[DFT-PBEsol] In₃Al₄P₃As₄ (R3m), Si atom occupying a P lattice site (SiP) (site 3 of 3), 1 of 12 replaced (remark: doubtful): substitutional energy = 1.8 eV
[WC] Ta₂GaC MAX phase (P6₃/mmc), B atom occupying a C lattice site (BC), 1 of 8 replaced (remark: doubtful: it includes the strain energy of another functional's geometry): substitutional energy = 0.1 eV
[DFT-PBEsol] niobium monoarsenide (I4₁md), Ti atom occupying a Nb lattice site (TiNb), 1 of 18 replaced: substitutional energy = -0.3 eV
[DFT (r2SCAN)] NaCdSb (Pnma), In atom occupying a Cd lattice site (InCd), 1 of 8 replaced: substitutional energy = 0.5 eV
[DFT-PBEsol] rutile vanadium(IV) oxide (P4₂/mnm), Ta atom occupying a vanadium lattice site (Ta(V)), (001)-oriented, in-plane biaxial strain of +1.6%, 1 of 8 sites doped: substitutional energy = -1.6 eV
[vdW-DF-cx] WMoS₂Se₂ (P6̄m2), Ta atom occupying a W lattice site (TaW), 1 of 4 replaced (remark: doubtful: it includes the strain energy of another functional's geometry): substitutional energy = -0.6 eV
[PW91] NaLiTaNbO6 (R3), Pb substituting for Na, 1 in 4 (remark: doubtful: it includes the strain energy of another functional's geometry): substitutional energy = 3.1 eV
[rVV10] GeSi₃O₈ (Cmmm), P atom occupying an O lattice site (PO) (site 1 of 3), 1 of 16 replaced (remark: doubtful: it includes the strain energy of another functional's geometry): substitutional energy = 8.3 eV
[DFT-PBEsol] ScCu₃In₂O₆ (C2/m), Cl atom occupying an O lattice site (ClO) (site 1 of 2), 1 of 18 replaced: substitutional energy = 2.9 eV
[DFT-PBEsol] Mg₂BeCd₂Te₅ (Cm), S atom occupying a Te lattice site (STe) (site 3 of 5), 1 of 15 replaced (remark: doubtful: it includes the strain energy of another functional's geometry): substitutional energy = -1.0 eV
[SevenNet-0 (machine-learned potential)] SrGaAl₂As (P3m1), Cd atom occupying a Ga lattice site (CdGa), 1 of 6 replaced: substitutional energy = 0.8 eV
[SevenNet-l3i5+D3(BJ) (machine-learned potential)] SnGeSi2O8 (Cmmm), In substituting for Ge, 1 in 4: substitutional energy = 1.8 eV
[DFT-PBE] ScAl₂P₃ (P6̄m2), C atom occupying a P lattice site (CP) (next to 6 Al), 1 of 12 replaced: substitutional energy = 2.6 eV
[DFT-PBE] W₃MoO₁₂ (P4), Ta atom occupying a W lattice site (TaW) (site 1 of 3), 1 of 6 replaced (remark: doubtful: it includes the strain energy of another functional's geometry): substitutional energy = -0.5 eV
[DFT-PBEsol] Ga₂AlP₃ (P3m1), Ge atom occupying a Ga lattice site (GeGa) (site 1 of 2), 1 of 8 replaced: substitutional energy = 1.5 eV
[SevenNet-0 (machine-learned potential)] MgZnO₂ (P4̄m2), N atom occupying an O lattice site (NO), 1 of 16 replaced: substitutional energy = 4.8 eV
[PBE+D3] In2NP (R3m), S substituting for N, 1 in 7 (remark: doubtful: it includes the strain energy of another functional's geometry): substitutional energy = -2.3 eV
[DFT-PBEsol] LiPd₇ (Fm3̄m), Mg atom occupying a Li lattice site (MgLi), 1 of 4 replaced (remark: doubtful): substitutional energy = -0.9 eV
[DFT-PBE] SnGe₆Si₃ (Cm), As atom occupying a Si lattice site (AsSi) (site 1 of 3), 1 of 9 replaced (remark: doubtful: it includes the strain energy of another functional's geometry): substitutional energy = 0.4 eV
[DFT-PBE] NiCu₂ (Fm3̄m), Mn atom occupying a Ni lattice site (MnNi), 1 of 8 replaced (remark: doubtful: it includes the strain energy of another functional's geometry): substitutional energy = 0.3 eV
[r2SCAN+D3(BJ)] 1T-titanium disulphide, Ta atom occupying a Ti lattice site (TaTi), 1 of 9 replaced: substitutional energy = 0.8 eV
[DFT (r2SCAN)] Li₂ZnGe (F4̄3m), In atom occupying a Zn lattice site (InZn), 1 of 8 replaced (remark: doubtful: it includes the strain energy of another functional's geometry): substitutional energy = 1.3 eV
[DFT-PBE] beta-SbO2 (C2/c), Te substituting for Sb (4-fold site), 1 in 12 (remark: doubtful: it includes the strain energy of another functional's geometry): substitutional energy = 1.9 eV
[SCAN] MgZnGeO₄ (Imma), Cu atom occupying a Zn lattice site (CuZn), 1 of 4 replaced (remark: doubtful: it includes the strain energy of another functional's geometry): substitutional energy = 2.0 eV